Simulation summary

vdW-DF-cx run on Sc4CoCu3 in P4/mmm finished: E_form = -0.3 eV per atom